Calculated properties

[GGA-PBEsol] Hf3 N6 W1 Zr2 [P3m1]: single-crystal elastic constant C33 = 523.4 GPa, single-crystal elastic constant C44 = 111.0 GPa, Poisson's ratio (Voigt–Reuss–Hill average) = 0.283, vL (polycrystal) = 6.279 km s⁻¹, S-wave velocity of the polycrystalline material = 3.454 km s⁻¹, θD from the mean sound velocity = 511.5 K
[GGA-PBEsol] C2 Ge7 Sn1 [I-4m2], +0.75% uniaxial strain along [100]: strain energy Es = 0.410 meV atom⁻¹, axial stress under uniaxial loading (tensile positive) = 0.899 GPa
[GW (G0W0 from HSE06)] Ca1 Pb2 Sr1 Te4 [P2/m]: theoretical lowest direct band-gap energy E_dir = 2.338 eV
[r²SCAN] Co2 Ir12 Ni1 [I4/m], +1.6% biaxial strain in the (001) plane, other dimensions held: net magnetization = 0.42 μ_B/atom
[r2SCAN+rVV10] Mo4 Se8 Te2 Ti1 [P3m1]: theoretical band gap = 0.00 eV
[PET-OMat-S (machine-learned potential)] NaTlZn2P2 [P-3m1]: bulk modulus = 39 GPa
[WC] AuNiSn [P-62m], +0.8% biaxial strain in the (11-20) plane: electronic DOS in a window of about ±0.2 eV centered on the Fermi energy = 0.591 states/eV per atom
[GGA-PBEsol] Al1 As3 Ga4 N2 [Imm2]: arithmetic mean of the Voigt and Reuss shear moduli = 53.69 GPa, Young's modulus (Voigt–Reuss–Hill average) = 136.7 GPa, Poisson's ratio (Voigt–Reuss–Hill average) = 0.273, empirical-model Hv = 8.108 GPa, vL (polycrystal) = 5.656 km s⁻¹
[TM] Ruddlesden–Popper K3Cd2F7 (remark: doubtful): hole conductivity effective mass (directional harmonic mean) = 1.331 m_e
[r²SCAN] B2 Co3 Hf1 [P6/mmm], on the lattice of VCo3B2: electronic DOS in a window of about ±0.2 eV centered on the Fermi energy = 0.403 states/eV per atom, spin polarization around the Fermi energy = 7.38 %, maximum site-projected spin moment = 0.077 Bohr magnetons
[HSE] Ti4CuAl5 [P4/mmm]: theoretical band gap = 0.00 eV
[PBEsol+SOC] MnTe [P42/mnm] (remark: not the ground state): net magnetization = 2.45 μ_B/atom
[PET-OMAD-S (machine-learned potential)] V2P [I4/mcm]: ΔEf = -0.78 eV per atom
[GGA-PBEsol] Al2 Co1 Hf2 Ir2 Ni1 [P-4m2], -2% uniaxial strain along [100]: electronic DOS in a window of about ±0.2 eV centered on the Fermi energy = 0.528 states/eV per atom, spin polarization around the Fermi energy = 10.17 %, maximum site-projected spin moment = 0.918 Bohr magnetons, strain energy Es = 3.642 meV atom⁻¹, axial stress under uniaxial loading (tensile positive) = -3.502 GPa
[GGA-PBEsol] MoCo4Al5 [P4/mmm], -2.4% biaxial strain in the (001) plane: theoretical band gap = 0.00 eV
[GGA-PBEsol] Ga1 In1 N4 Sc2 [P2/m]: average of the 6 shortest interatomic distances from the Ga site = 2.210 Å